DFT results

Compound & System & Theory & Remark & Mean initial-state ΔE$_B$(O 1s) relative to the same atoms with no defect [eV] \\
\hline
InGaZnO$_4$ (amorphous, low density, 4.75 g/cm³) & 11 O atoms (those within 4 Å of the defect) at an O vacancy holding one H (charge -1; as H on metal; the missing O was bonded to 1 In and 3 Zn; nearest metals Zn at 1.7 Å, In at 2.0 Å, Zn at 2.3 Å, Zn at 3.1 Å and Zn at 3.2 Å) & r2SCAN & not checked against measurements; a learned potential made the glass; it may ionize in a larger cell; metals trap two of the electrons, and in HSE06 such forms are almost never as stable as charge +1; without the cell's charged background, about 0.2 eV higher per unit of positive charge & 0.10 \\